Ni4Pt2Co (R3m, #160), (11-20) surface plane, film thickness 6.5 Å; r²SCAN+rVV10; density of states within about 0.2 eV of the Fermi level 0.766 states/eV per atom; spin polarisation near the Fermi level -60.45 %; largest spin moment on one atom 2.162 μB
ZnNiPd2Sc4 (R-3m, #166), (11-20) surface plane, film thickness 6.9 Å; DFT-HSE06; density of states within about 0.2 eV of the Fermi level 0.521 states/eV per atom
WNi3 (P63/mmc), (10-10) surface, 8.7 Å film; vdW-DF-cx; density of states within about 0.2 eV of the Fermi level 0.770 states/eV per atom
Sr5CaZn4 (P4/mmm), (110) surface, 10.9 Å film; DFT-r2SCAN; density of states within about 0.2 eV of the Fermi level 0.960 states/eV per atom
HfRhAs, (10-10) film, about 11 Å thick (on the ordered crystal's own axes), with Ti for the outermost Hf; DFT-HSE06; density of states within about 0.2 eV of the Fermi level 0.286 states/eV per atom
Ni7Si3 (C2/m, #12), (100) surface plane, film thickness 11.9 Å; DFT-r2SCAN; density of states within about 0.2 eV of the Fermi level 0.454 states/eV per atom
Zn5Pd (Cmmm, #65), (010) surface plane, film thickness 5.8 Å; DFT-r2SCAN (remark: doubtful); density of states within about 0.2 eV of the Fermi level 0.376 states/eV per atom
Ru (ruthenium metal) (R-3m, #166); DFT-r2SCAN; density of states within about 0.2 eV of the Fermi level 0.838 states/eV per atom; mean Fermi velocity 5.612 10⁵ m/s
Al2BaGe2 (I4/mmm, #139), (100) surface plane, film thickness 8.5 Å; vdW-DF2 (remark: doubtful); density of states within about 0.2 eV of the Fermi level 0.496 states/eV per atom
Ni2PdCo3 (P4/mmm, #123), (110) surface plane, film thickness 5.3 Å; HISS (remark: doubtful: the cells may be in different spin or electronic states, so their differences needn't come from the stated change); density of states within about 0.2 eV of the Fermi level 0.183 states/eV per atom; largest spin moment on one atom 2.557 μB
CoMgAs (Pnma, #62), (010) surface plane, film thickness 7.9 Å; r²SCAN-L; density of states within about 0.2 eV of the Fermi level 0.680 states/eV per atom
Al2Pt4YMg, (11-20)-oriented film, ca. 9 Å thick, in the ordered crystal's own setting, outermost Mg sites occupied by Cd; DFT-HSE06; density of states within about 0.2 eV of the Fermi level 0.346 states/eV per atom
Ta4WMo (P4/mmm), (110) surface, 9.1 Å film; DFT (LDA); density of states within about 0.2 eV of the Fermi level 0.901 states/eV per atom
GaZn2Co2 (P4/mbm, #127), (100) surface plane, film thickness 8.8 Å; DFT-PBEsol; density of states within about 0.2 eV of the Fermi level 0.704 states/eV per atom; spin polarisation near the Fermi level -45.92 %; largest spin moment on one atom 1.265 μB
Mo2Ti2CN (Imm2, #44), (010) surface plane, film thickness 4.2 Å; DFT (LDA); density of states within about 0.2 eV of the Fermi level 0.754 states/eV per atom
In2Ti5Sb (I4/mmm, #139), (100) surface plane, film thickness 10.4 Å; r²SCAN+SOC; density of states within about 0.2 eV of the Fermi level 0.913 states/eV per atom
ReMo2Se6 (Cm, #8), 2D form, 2-layer-thick film; r²SCAN+SOC; density of states within about 0.2 eV of the Fermi level 0.454 states/eV per atom
Ga2Au2Y (I4/mmm, #139); r²SCAN+SOC; density of states within about 0.2 eV of the Fermi level 0.440 states/eV per atom
ZrTa2SiC4 (P3m1); r²SCAN-L; density of states within about 0.2 eV of the Fermi level 0.589 states/eV per atom
Sn2Ni2ScLa (P-3m1, #164); MS0; density of states within about 0.2 eV of the Fermi level 0.426 states/eV per atom
Nb6CN2, (10-10) film, about 9 Å thick (on the ordered crystal's own axes), with W for the outermost Nb; optPBE-vdW; density of states within about 0.2 eV of the Fermi level 0.635 states/eV per atom
MnSrGe (P4/nmm, #129), (100) surface plane, film thickness 6.0 Å; DFT-PBEsol; density of states within about 0.2 eV of the Fermi level 0.882 states/eV per atom; spin polarisation near the Fermi level 11.04 %; largest spin moment on one atom 2.549 μB
Ni4Nb (Imma, #74), (001) surface plane, film thickness 12.2 Å; DFT-PBEsol; density of states within about 0.2 eV of the Fermi level 0.781 states/eV per atom
FeMnB2 (Amm2, #38); MS-PBEl; density of states within about 0.2 eV of the Fermi level 0.408 states/eV per atom; mean Fermi velocity 4.038 10⁵ m/s; spin polarisation near the Fermi level -10.01 %; largest spin moment on one atom 2.456 μB